DFT results

## Hg₂CdMgTe₄ (I4̄2m), gallium at the mercury position (GaHg), site fraction 1/8
LDA results
remark: doubtful: it includes the strain energy of another functional's geometry
ΔE_sub: 0.2 eV

## 1T-SnSe₂ (P3̄m1), boron at the tin position (BSn), site fraction 1/9
HSE06+D3(BJ) results
remark: doubtful: it includes the strain energy of another functional's geometry
ΔE_sub: 3.0 eV

## ZrScN₂ (R3̄m), oxygen at the nitrogen position (ON), site fraction 1/14
SevenNet-0 (machine-learned potential) results
ΔE_sub: -2.1 eV

## Mg₂EuSb₂ (P3̄m1), ytterbium at the europium position (YbEu), site fraction 1/6
MACE-MPA-0 (machine-learned potential) results
ΔE_sub: 0.2 eV

## tetragonal zircon VBiO₄, yttrium at the bismuth position (Y_Bi), site fraction 1/6
PET-MAD-S 1.6 (machine-learned potential) results
ΔE_sub: -7.0 eV

## stannite-type SnZnAg₂S₄, niobium at the silver position (NbAg), site fraction 1/10
r2SCAN results
remark: doubtful
ΔE_sub: 0.5 eV

## MnNa₂TeO₆ (R3), fluorine at the oxygen position (FO) (3-fold site), site fraction 1/24
r²SCAN+rVV10 results
remark: doubtful: it includes the strain energy of another functional's geometry
ΔE_sub: -0.8 eV

## chalcopyrite CdSiP₂, copper at the cadmium position (CuCd), site fraction 1/8
r2SCAN results
ΔE_sub: 1.0 eV